{"formula": "CrN", "sg": "P-6m2", "case": "on the lattice of WN", "xc": "WC", "near-Fermi-level density of states (DOS, window half-width ≈ 0.2 eV) [states/eV per atom]": 1.012, "Fermi-surface average of vF [10⁵ m/s]": 2.268, "spin polarisation near the Fermi level [%]": 38.85, "max. atomic spin moment ms [μB]": 0.759, "observed": "unstrained CrN (phase not stated): ordered moment 2.36 μB (for Cr, 4.2 K, low-temperature distorted phase, neutron diffraction)"}
{"formula": "CaCu2P2 (calcium copper phosphide)", "sg": "I4/mmm", "xc": "TPSS", "near-Fermi-level density of states (DOS, window half-width ≈ 0.2 eV) [states/eV per atom]": 0.307}
{"formula": "VHf2CN2", "sg": "Immm", "case": "(001) in-plane biaxial strain of -2.4%", "xc": "DFT-PBE", "remark": "doubtful", "near-Fermi-level density of states (DOS, window half-width ≈ 0.2 eV) [states/eV per atom]": 0.430, "total energy per atom referenced to zero strain [meV per atom]": 23.67, "mean biaxial stress (tension positive) [GPa]": -14.47}
{"formula": "Ni2GeSi", "sg": "Pmm2", "case": "+2.4% [100] uniaxial strain, lateral dimensions fixed", "xc": "DFT-PBE", "near-Fermi-level density of states (DOS, window half-width ≈ 0.2 eV) [states/eV per atom]": 0.329, "Fermi-surface average of vF [10⁵ m/s]": 5.602, "total energy per atom referenced to zero strain [meV per atom]": 3.807, "uniaxial stress (+ tensile, − compressive) [GPa]": 4.115}
{"formula": "TiSSe", "case": "sheet, -1.5% uniaxial strain in its plane, at right angles to a shortest lattice vector", "xc": "RPBE", "near-Fermi-level density of states (DOS, window half-width ≈ 0.2 eV) [states/eV per atom]": 0.216, "total energy per atom referenced to zero strain [meV per atom]": 2.169, "uniaxial membrane stress (negative in compression) [N/m]": -0.947}
{"formula": "Co-Cu compound CoCu", "sg": "P63/mmc", "case": "(0001) in-plane biaxial strain of +1.5%", "xc": "DFT (LDA)", "near-Fermi-level density of states (DOS, window half-width ≈ 0.2 eV) [states/eV per atom]": 0.987, "Fermi-surface average of vF [10⁵ m/s]": 3.203, "spin polarisation near the Fermi level [%]": -67.55, "max. atomic spin moment ms [μB]": 1.597}
{"formula": "Zr-Au compound Zr2Au", "sg": "I4/mmm", "xc": "DFT-PBEsol", "remark": "doubtful", "near-Fermi-level density of states (DOS, window half-width ≈ 0.2 eV) [states/eV per atom]": 0.531}
{"formula": "3R-niobium disulfide", "xc": "optB88-vdW", "near-Fermi-level density of states (DOS, window half-width ≈ 0.2 eV) [states/eV per atom]": 0.934, "Fermi-surface average of vF [10⁵ m/s]": 2.194}
{"formula": "Ba3Cd2As4", "sg": "C2/m", "case": "on the lattice of Ba3Zn2As4", "xc": "DFT-PBE", "near-Fermi-level density of states (DOS, window half-width ≈ 0.2 eV) [states/eV per atom]": 0.104}
{"formula": "Cd-Ag-Sn compound CdAg2Sn", "sg": "Fm-3m", "case": "in the unit cell of ZnAg2Sn", "xc": "DFT (LDA)", "near-Fermi-level density of states (DOS, window half-width ≈ 0.2 eV) [states/eV per atom]": 0.309, "Fermi-surface average of vF [10⁵ m/s]": 10.38}
{"formula": "PtAg", "sg": "R-3m", "case": "on the lattice of PtCu", "xc": "DFT-PBE", "remark": "doubtful", "near-Fermi-level density of states (DOS, window half-width ≈ 0.2 eV) [states/eV per atom]": 0.371}
{"formula": "Ag-Au-Cu-Sn compound Ag3AuCu2Sn2", "sg": "Amm2", "case": "external pressure of 10 GPa", "xc": "DFT-PBEsol", "near-Fermi-level density of states (DOS, window half-width ≈ 0.2 eV) [states/eV per atom]": 0.255}
{"formula": "TiNiSi2 (titanium nickel silicide)", "sg": "P4/mmm", "case": "ε_biax = +3% in the (001) plane, all other strains zero", "xc": "DFT (LDA)", "near-Fermi-level density of states (DOS, window half-width ≈ 0.2 eV) [states/eV per atom]": 0.487, "total energy per atom referenced to zero strain [meV per atom]": 26.13, "mean biaxial stress (tension positive) [GPa]": 10.64}
{"formula": "Hf3Zr2C5 (hafnium zirconium carbide)", "sg": "C2/m", "xc": "DFT-PBE", "near-Fermi-level density of states (DOS, window half-width ≈ 0.2 eV) [states/eV per atom]": 0.144}
{"formula": "GeWS2Te2", "sg": "P3m1", "xc": "DFT-PBE", "near-Fermi-level density of states (DOS, window half-width ≈ 0.2 eV) [states/eV per atom]": 0.554}
{"formula": "MnBC", "sg": "P-6m2", "xc": "LAK", "near-Fermi-level density of states (DOS, window half-width ≈ 0.2 eV) [states/eV per atom]": 0.144, "spin polarisation near the Fermi level [%]": -35.34, "max. atomic spin moment ms [μB]": 3.786}